Within r2SCAN+SOC, Ir3Ga2Al (space group P4/mmm) is found to have a N(E) within ~0.2 eV of E$_{F}$ of 0.325 states/eV per atom.
tetragonal ZnCo$_{3}$Al$_{2}$ (space group P4/mmm, tetragonal) was studied in SCAN+rVV10, where its N(E) within ~0.2 eV of E$_{F}$ equals 0.301 states/eV per atom.
cubic Li$_{2}$MgZn (space group Fm-3m, cubic) was studied in LAK, where its N(E) within ~0.2 eV of E$_{F}$ equals 0.328 states/eV per atom and its Fermi-surface average of v$_{F}$ equals 10.29 10⁵ m/s.
Within PBEsol, BaCuAlSi2 (space group I-4m2) (+1.6% uniaxial strain along [001], other dimensions held) is found to have a N(E) within ~0.2 eV of E$_{F}$ of 0.258 states/eV per atom, an E(ε) − E(0) of 2.095 meV/atom and a longitudinal stress in uniaxial tension (+) or compression (−) of 2.023 GPa.
Within HSEsol, B2 NiMn (space group Pm-3m) (-1.6% uniaxial strain along [110]) is found to have a N(E) within ~0.2 eV of E$_{F}$ of 0.129 states/eV per atom, a spin polarisation near the Fermi level of 99.99 %, a largest on-site spin moment of 4.021 μ_B, an E(ε) − E(0) of 1.939 meV/atom and a longitudinal stress in uniaxial tension (+) or compression (−) of -3.648 GPa.
rhombohedral Au$_{2}$LiZn$_{4}$ (space group R-3m, rhombohedral) was studied in HSE06, where its N(E) within ~0.2 eV of E$_{F}$ equals 0.261 states/eV per atom.
NiSn (space group P6/mmm) was studied in PBEsol, where its N(E) within ~0.2 eV of E$_{F}$ equals 0.623 states/eV per atom.
cubic HfMoZn$_{4}$ (space group F-43m, cubic) was studied in PBEsol, where its N(E) within ~0.2 eV of E$_{F}$ equals 0.473 states/eV per atom, its Voigt–Reuss–Hill shear modulus equals 91.83 GPa, its Young's modulus E in the Hill approximation equals 230.2 GPa, its C11 equals 278.9 GPa, its C12 equals 93.98 GPa and its C44 equals 91.40 GPa.
Ca2Ni3Au (space group R-3m) was studied in r2SCAN+rVV10, where its N(E) within ~0.2 eV of E$_{F}$ equals 0.805 states/eV per atom.
Within HISS, tetragonal TiAgAl$_{6}$ (space group P4/mmm, tetragonal) is found to have a N(E) within ~0.2 eV of E$_{F}$ of 0.441 states/eV per atom.
tetragonal SrAgSi$_{3}$ (space group I4mm, tetragonal) (+2.4% biaxial strain in (110), no Poisson relaxation) was studied in r2SCAN-L, where its N(E) within ~0.2 eV of E$_{F}$ equals 0.249 states/eV per atom, its E(ε) − E(0) equals 10.55 meV/atom and its average in-plane stress (tensile positive) equals 3.428 GPa.
Lu4SnN2S (space group P-6m2) was studied in vdW-DF2, where its N(E) within ~0.2 eV of E$_{F}$ equals 0.323 states/eV per atom.